Computed values

formula; space group; case; method; remark; result
orthorhombic FeSi2; -; Zn_Si (site 1 of 2), 1 of 16 replaced; vdW-DF2; doubtful: the moment doesn't fit the electron count, so bands are partly filled on this k-mesh; "net spin moment of the cell 1.019 μB; largest spin moment on one atom 0.581 μB"
In3Al2NP4; #8; neutral V_In (next to 4 P), calculated in a cell of 30 atoms; r2SCAN+D3(BJ); -; "net spin moment of the cell 1 μB; largest spin moment on one atom 0.307 μB"
lithium scandium niobium oxide LiSc2NbO6; #146; Ti_Nb, 1 of 4 replaced; r2SCAN; -; net spin moment of the cell 1 μB
cinnabar (HgS); #154; Cr_Hg, 1 of 12 replaced; TASK; -; "net spin moment of the cell 4 μB; largest spin moment on one atom 3.541 μB"
Hf3SnS4Se4; #156; Br_S (site 2 of 4), 1 of 12 replaced; HSE06+D3(BJ); doubtful; "net spin moment of the cell 0.500 μB; largest spin moment on one atom 0.111 μB"
β-GaS; P63/mmc; In substituting for S, 1 in 16; LDA; doubtful; "net spin moment of the cell 0.001 μB; largest spin moment on one atom 0.000 μB"
GdNbO4; C2/c; Ta substituting for Gd, 1 in 4; r2SCAN; -; "net spin moment of the cell 23 μB; largest spin moment on one atom 6.934 μB"
lead cobalt tungsten oxide Pb2CoWO6; #12; Cr_Co, 1 of 4 replaced; r2SCAN; not the ground state; "net spin moment of the cell 11 μB; largest spin moment on one atom 2.572 μB"
indium fluoride InF3; #167; Mg_In, 1-in-8 doping, with -1.5% equibiaxial strain parallel to (0001); LAK; -; "net spin moment of the cell 1 μB; largest spin moment on one atom 0.142 μB"
yttrium iron telluride Y6FeTe2; #189; Se_Te, 1 of 6 replaced; r2SCAN; doubtful; net spin moment of the cell 4.29 μB
copper bismuth oxide CuBiO2; #2; Ni_Cu (site 2 of 2), 1 of 6 replaced; AM05; -; "net spin moment of the cell 1 μB; largest spin moment on one atom 0.822 μB"
Al6P3As2Sb; Cm; neutral Al vacancy (site 1 of 6), 36-atom cell; BLYP; doubtful: the moment doesn't fit the electron count, so bands are partly filled on this k-mesh; "net spin moment of the cell 0.891 μB; largest spin moment on one atom 0.074 μB"